r2SCAN+rVV10 run on zinc diarsenide (ZnAs2) (I4122, tetragonal), (321) surface (remark: may be polar) finished: surface energy per unit area = 0.79 J/m²